Calculated properties

Q: What does rSCAN give for Ti2VFe3 (space group P-3m1, trigonal) (remark: doubtful: it includes the strain energy of another functional's geometry)?
A: The mixing energy relative to TiFe and VFe in the Pm-3m structure is -32.08 meV atom⁻¹.